{"compound": "a free-standing (110) film of 10 cation layers cut from zinc blende (F-43m) AlN", "system": "indexed on a 4.4 × 4.4 × 4.4 Å cell, bare", "method": "HSE06 on r²SCAN+rVV10 geometries", "remark": "not checked against measurements; the k-mesh can miss a band edge", "mean electron affinity χ of the two faces, referenced to the bulk conduction band minimum [eV]": 2.33}
{"compound": "m-hafnium oxide", "system": "As-on-O substitution, on the O site with 3 Hf neighbours at a mean 2.08 Å, net spin 1 μB at charge 0 and 0 μB at charge -1", "method": "DD-r²SCAN", "remark": "one charge is never the lowest (negative U); such barriers missed their lab check, and real ones can be far lower", "classical barrier for electron capture at charge state 0 (configuration-coordinate diagram) [eV]": 0.74, "ΔE_b for e⁻ capture (Marcus), initial charge state 0 [eV]": 0.74}
{"compound": "AlTiN2", "space_group": "#141", "system": "vacancy-mediated Sn diffusion on the N sublattice, an ordered alloy", "method": "optB86b-vdW on r²SCAN geometries", "remark": "not checked against measurements", "solute–vacancy binding enthalpy at 0 K (positive when the pair is bound) [eV]": 1.43}
{"compound": "otherwise clean Ge(001)-2×1 with one As atom as the first atom's dimer partner", "system": "reaction Cl* + H* → HCl(g) (recombinative desorption) at neighbouring atoms of two dimers in one row (Ge-Cl and Ge-H), 2.56 nm² cell", "method": "RPBE//r²SCAN+rVV10", "remark": "not checked against measurements", "energy change of reaction, final state = separated products [eV]": 1.39}
{"compound": "Ru(0001), with a full layer of H in fcc hollows", "system": "reaction aniline → C6H6N* + H* (by C-H scission), 1.01 nm² cell, gas at 10 Pa", "method": "transition-state theory on optB88-vdW//r²SCAN+rVV10", "remark": "r2SCAN+rVV10 missed its lab check on sticking probabilities; with estimated vibrations", "lg(k/s⁻¹) for the reaction starting from the adsorbed state, 250 °C": -8.3}
{"compound": "(2×1)-O/W(110) with 1/2 ML of O at 3-fold sites", "system": "H2 adsorbed, 1.13 nm² cell", "method": "r²SCAN+rVV10", "shortest distance from the molecule's H to the surface's W [Å]": 3.40, "net Bader charge on the adsorbed molecule [e]": 0.00}
{"compound": "amorphous SiO2 surface model (OH coverage = 4.1 nm⁻²)", "system": "band of the Si-H stretch of SiH3 bonded to O (the higher in wavenumber of 2 such; one mode per cell) at the reacting site before the step O-H* + O-SiH3* → (O)2SiH2* + H2 (earlier: SiH3(NiPr2) binds at O-H and loses NiPr2 as HNiPr2), 1.5 nm² cell", "method": "r²SCAN+rVV10", "remark": "one small patch, and a learned potential made the glass", "average length of the bonds undergoing the stretching vibration [Å]": 1.478, "Cartesian interatomic force constant along the bond [eV/Å²]": 17.2}
{"compound": "aqueous [Al(C6H5O)(H2O)5]²⁺ ion", "system": "octahedral, singlet, ligand bound by 1 phenolic O; ligand, in any protonation state: phenolate", "method": "ωB97M-V/SMD//B3LYP-D4 with no outer waters", "orbital energy of the HOMO [eV]": -8.557, "E_LUMO (possibly a diffuse state) [eV]": 0.337, "implicit solvation energy [kJ/mol]": -947.0, "dipole moment about the center of mass [D]": 22.23}
{"compound": "gallium arsenide", "system": "Fe at an interstitial site, neutral, 2 unpaired electrons, 1e20 defects/cm³", "method": "HSE06 (partly with r²SCAN force constants) + T-matrix and Boltzmann transport", "remark": "the same calculation in r2SCAN missed its lab check; leaves out scattering by the defect's spin or reorientation", "lattice thermal conductivity κ_L at 200 K [W/(m·K)]": 44.4, "lattice thermal conductivity κ_L at 400 K [W/(m·K)]": 24.3, "lattice thermal conductivity κ_L at 600 K [W/(m·K)]": 16.7}
{"compound": "elementary step SiBrCl* + * → SiCl* + Br* on tetragonal WSi2(112) with Si termination", "method": "harmonic transition-state theory on rev-vdW-DF2", "remark": "this method missed its lab check on barriers", "log10 of the rate constant of the forward reaction in s⁻¹ at 200 °C": 10.6, "log10 of the rate constant of the forward reaction in s⁻¹ at 300 °C": 10.9, "log10 of the rate constant of the forward reaction in s⁻¹ at 400 °C": 11.2, "log10 of the reverse rate constant in s⁻¹ at 300 °C, per site at unit coverages": 8.4}
{"compound": "the reaction Mo(CO)(NO)* → Mo(NO)* + CO* on Mo(321)", "method": "harmonic transition-state theory on RPBE//rev-vdW-DF2", "remark": "a ligand is bound by another atom than usual; a lower path, on which other bonds change too, may exist", "log10 of the reverse rate constant in s⁻¹ at 300 °C, per site at unit coverages": 8.4}
{"compound": "single Bi atom on free-standing graphene with a 3-atom vacancy cluster (trivacancy)", "system": "at the transition state for passing through", "method": "r²SCAN+rVV10", "d_⊥ from the sheet mid-plane [Å]": 0.06, "QTAIM charge of Bi [e]": 1.20, "Hirshfeld spin moment of Bi [μB]": 0.28, "spin moment of the whole cell (N↑ − N↓) [μB]": 1, "shortest Bi-C distance [Å]": 2.10, "energy required to deform the sheet [eV]": 3.00}
{"compound": "gas-phase dissociative ionization e⁻ + AlHPh → AlPh⁺ + H + 2 e⁻", "method": "CCSD(T)//ωB97X-D3(BJ)", "remark": "not checked against measurements", "minimum energy thermochemically required for the reaction at 0 K [eV]": 9.64}
{"compound": "vacuum-separated ZrO2 (111) slab containing 10 cation planes and constructed from the non-centrosymmetric orthorhombic structure (space group Pca2_1)", "system": "polar axis c, with 1 × (OH⁻ added on the positive face and H⁺ added on the negative face) per 46 Å² cell", "method": "PBEsol on r²SCAN+rVV10 geometries", "remark": "not checked against measurements", "specific surface energy (mean of both faces, relative to the crystal and free H2O at 0 K) [J/m2]": 0.93, "E_rel w.r.t. monoclinic P21/c bulk and H2O(g) at 0 K [meV per cation]": 185.1, "energy of the parent bulk crystal relative to the bulk monoclinic (P21/c) phase [meV per cation]": 52.3, "H2O adsorption energy per pair of charges placed on the faces, relative to the clean slab (negative if exothermic) [eV]": -2.895}
{"compound": "iridium", "space_group": "#225", "system": "He at an interstitial site, under 1 bar of He, if no compound forms", "method": "r²SCAN+rVV10 on rescaled r²SCAN geometries", "remark": "not checked against measurements", "common logarithm of the equilibrium He-to-host atom ratio in solid solution at 100 °C": -96.2, "common logarithm of the equilibrium He-to-host atom ratio in solid solution at 400 °C": -55.5, "common logarithm of the equilibrium He-to-host atom ratio in solid solution at 800 °C": -36.7}
{"compound": "(22-43) twin boundary in TaN with the WC structure", "method": "DFT-r2SCAN", "site-to-nucleus distance of the largest interstitial site [Å]": 2.23}
{"compound": "transition state of the gas-phase reaction Hf(CH3O)(MeCp)2(CH3) + cyclo[NHSiH2NHSiH2] → Hf(NHSiH2NHSiH2CH3)(CH3O)(MeCp)2", "system": "singlet path; second reactant: a molecular model of a silazane ring of two Si; surface modeled: silicon nitride", "method": "ωB97X-D3(BJ)", "r_Hf–C (breaking bond) [Å]": 2.46, "order of the breaking hafnium-carbon bond from Mayer analysis": 0.60, "r_Si–N (breaking bond) [Å]": 1.82, "order of the breaking silicon-nitrogen bond from Mayer analysis": 0.80, "bond-forming Hf···N distance [Å]": 2.40, "BO_Mayer(Hf–N) of the forming bond": 0.37}
{"compound": "scission of surface-bound CH3NH into surface-bound CH3 and NH on the Al/Rh termination of RhAl(110)", "method": "harmonic transition-state theory on rev-vdW-DF2", "remark": "this method missed its lab check on barriers", "log10 of the rate constant of the forward reaction in s⁻¹ at 200 °C": -3.3, "log10 of the rate constant of the forward reaction in s⁻¹ at 300 °C": -0.4, "log10 of the rate constant of the forward reaction in s⁻¹ at 400 °C": 1.6, "log10 of the reverse rate constant in s⁻¹ at 300 °C, per site at unit coverages": -2.9}
{"compound": "a stack of amorphous Al2O3 on ZnO(11-20)", "system": "interface 1", "method": "TASK", "remark": "one small model of the interface; the same calculation in HSE06 missed its lab check", "valence band offset, E_VBM(ZnO) − E_VBM(a-Al2O3) [eV]": -0.07, "E_CBM(a-Al2O3) − E_CBM(ZnO) [eV]": 3.97}
{"compound": "gas-phase proton-transfer reaction RhCl(CO)2 + H2O2 → Rh(OOH)(CO)2 + HCl", "method": "ωB97M-V//ωB97X-D3(BJ)", "remark": "this method missed its lab check on activation energies; the saddle lies below the separated products", "activation enthalpy ΔH‡ at 298 K for the singlet pathway from isolated reactants [kJ/mol]": 10.9}
{"compound": "ruthenium monosilicide", "space_group": "#221", "system": "one H atom captured by the Ru monovacancy", "method": "DFT-r2SCAN", "remark": "not checked against measurements", "log10 of the vacancy concentration per host atom required to trap 50% of the H at 100 °C": -14.0, "log10 of the vacancy concentration per host atom required to trap 50% of the H at 400 °C": -7.9, "log10 of the vacancy concentration per host atom required to trap 50% of the H at 800 °C": -5.0}
{"compound": "zinc blende Si0.5Ge0.5", "system": "vacant Si site, an ordered alloy, charge +1, spin 1/2, about C3v symmetry, nucleus: Si with 4 Ge at 2.40 to 2.43 Å, 5.95 Å from the atom with the most spin, mean of 3 alike", "method": "DFT-HSE06", "remark": "sensitive to the k-mesh; the isotropic part lacks core polarization", "isotropic ²⁹Si hyperfine parameter A_iso [MHz]": -10.7, "²⁹Si anisotropic HFCC A_aniso (A∥ = A_iso + 2A_aniso) [MHz]": -3.13}
{"compound": "oxygen vacancy near the a-La2O3/a-HfO2 interface", "system": "3.5 Å into the amorphous La2O3 from interface 2, at a site bonded to 4 La", "method": "DFT-HSE06", "remark": "one site in one model; a lower electronic state wasn't relaxed; includes a wider rearrangement of the stack; not converged with the cell's size; this method missed its lab check", "ε(+1/0) − E_VBM, a-La2O3 [eV]": 3.70, "E_c − E(+1/0), amorphous La2O3 [eV]": 1.02, "ε(+1/0) − E_VBM, a-HfO2 [eV]": 4.43, "E_c − E(+1/0), amorphous HfO2 [eV]": 1.13}
{"compound": "H-terminated 4H-SiC(0001) (one H per surface Si atom)", "system": "reaction Si-H* + HfCl4 → Si-Cl* + HfHCl3, 0.98 nm² cell, gas at 10 Pa", "method": "transition-state theory on ωB97M-V//r²SCAN+rVV10", "remark": "r2SCAN+rVV10 missed its lab check on sticking probabilities; on the hexagonally stacked one of this polytype's two terraces; other bonds change too", "log10(r_net / s⁻¹) per site at 150 °C, competing reactions neglected": -15.5, "log10(r_net / s⁻¹) per site at 250 °C, competing reactions neglected": -12.6, "log10(r_net / s⁻¹) per site at 350 °C, competing reactions neglected": -10.7, "log10(r_net / s⁻¹) per site at 450 °C, competing reactions neglected": -9.2}